Crystal	Case	Theory	Remark	log₁₀ k (T = 200 °C, k in s⁻¹)	log₁₀ k (T = 300 °C, k in s⁻¹)	log₁₀ k (T = 400 °C, k in s⁻¹)
N penetration into CoSi(100) (Co/Si termination)	1.3 N atoms/nm², from the lowest-energy site within 2.15 Å below the surface to the lowest-energy site at a depth of 2.15–4.3 Å	r²SCAN+rVV10 + harmonic transition-state theory on rescaled rev-vdW-DF2 geometries and vibrations	not checked against measurements; the slab may have a lower magnetic state; a lower route may have been missed	-7.3	-3.7	-1.2